Computed values

H interstitial near the interface of SiO2 on both c-plane faces of 4H-SiC (model no. 3), 4.7 Å into the 4H-SiC from interface 2, the C face, (000-1), of 4H-SiC against SiO2, bonded to 1 C at charge +1, bonded to 3 Si at charge -1 by HISS (remark: one site in one model; the same calculation in HSE06 missed its lab check) -> transition level above valence band of 4H-SiC (+1/-1) 2.17 eV